First-principles data

When the (11-20) surface of GeSi2 in P-3m1 (7.8 Å film, hydrogen-capped) is calculated with LDA, the E_vac − E_CBM is 3.6 eV.

When the Mo-Ru compound MoRu3 in P63/mmc, No. 194 is calculated with r2SCAN, the volume per atom is 14 Å3/atom.

We ran PBE on the (10-10) surface of WN in P63/mmc (9.8 Å film) (remark: doubtful: it includes the strain energy of another functional's geometry) and found that its surface formation energy is 2.0 J/m².

We ran PBE on the point defect Hf_Zr^{0} in a sheet of ZrHf2SeS5 (36-atom cell) and found that its E_vac − E_CBM is 5.3 eV.

When the (010) surface of SnPbSTe in Cm (8.8 Å film) is calculated with r2SCAN, the ionization potential (IP) is 4.7 eV.

When the (001) facet of platinum disulfide (PtS2) in Pa-3, No. 205 (8.7 Å film) is calculated with r2SCAN (remark: doubtful: the cells may differ in a second way, such as a distortion that only some of them made, so their differences needn't come from the stated change), the computed minimum vertical band gap is 1.363 eV.

When Ni substituting for Li (site 3 of 3) in Li4H8O4Br3Cl in Pm (25% Ni) is calculated with revTPSS, the net magnetic moment of the simulation cell (spin only) is 1 μB and the maximum atom-resolved spin moment is 0.927 μB.

When a neutral Se-on-Si antisite in SiSe2 in Ibam (36-atom cell, Si-rich) is calculated with LDA (remark: doubtful: it includes the strain energy of another functional's geometry), the defect formation energy is 3.1 eV.

We ran LDA (VWN) on a sheet of ZrSnSe4 in C2/m (1 layer) and found that its density of states within about 0.2 eV of the Fermi energy is 0.217 states/eV per atom.

When a freestanding sheet of VZrSe2Te2 in Pm, No. 6 (1 layer) is calculated with r2SCAN, the net magnetization is 0.3 Bohr magnetons per atom.

We ran PBE on Li2TaNbO6 in R3 (remark: doubtful: it includes the strain energy of another functional's geometry) and found that its ΔE_mix vs. R3c LiNbO3 and R3c LiTaO3 is 2.070 meV/atom.

We ran PBEsol on the (11-20) facet of magnesium scandium aluminum oxide MgScAlO4 in R3m, No. 160 (4.9 Å film) and found that its computed minimum vertical band gap is 3.418 eV.

We ran rSCAN on the (11-20) surface of wurtzite AlP in P63mc (7.8 Å film) and found that its E_vac − E_CBM is 3.9 eV.

When In3GaTeSe3 in Cm is calculated with PBE+D3(BJ), the electron effective mass m* is 0.06 m_e.

We ran rev-vdW-DF2 on the point defect N_Ge (next to 3 Ge and 1 Sn) in ordered Sn0.4Si0.1Ge0.5 in R3m, No. 160 (20% N) and found that its density of states within about 0.4 eV of the Fermi energy is 0.283 states/eV per atom.

We ran RPBE on a (001) film of Au (about 10 Å thick) and found that its WF is 4.9 eV.

We ran PBE on the point defect Ge_Sn in ζ′-SnAu5 (1 in 4) (remark: doubtful) and found that its substitution energy is 0.5 eV.

We ran r²SCAN+D3(BJ)-ATM on the point defect Ag_Ti in TiSi2O6 in C2, No. 5 (1 in 4) and found that its net magnetic moment of the simulation cell (spin only) is 1 μB and its maximum atom-resolved spin moment is 0.176 μB.

When the (100) facet of Pb2SnCGe2 in I-4m2, No. 119 (8.3 Å film) is calculated with PBEsol, the mean NN distance is 2.481 Å, the slab thickness between the outermost nuclei is 7.216 Å and the shortest interatomic distance is 2.232 Å.

We ran optB88-vdW on a thin (110)-oriented layer of cobalt disilicide (CoSi2) (about 9 Å thick, with V for the outermost Si) and found that its density of states within about 0.2 eV of the Fermi energy is 0.762 states/eV per atom.

When the magnesium cadmium chloride MgCd2Cl6 in P-31m, No. 162 is calculated with WC+SOC, the electron effective mass m* is 0.39 m_e.

We ran r2SCAN on the (10-10) facet of sodium barium phosphide NaBaP in P-62m, No. 189 (6.8 Å film) and found that its surface formation energy is 0.7 J/m².

When the (110) facet of α-copper indium diselenide (6.1 Å film) is calculated with r2SCAN, the mean NN distance is 2.413 Å, the slab thickness between the outermost nuclei is 4.538 Å and the shortest interatomic distance is 2.336 Å.

When Ba2RbPCl2 in P-6m2, No. 187 is calculated with PBE, the electron effective mass m* is 0.37 m_e.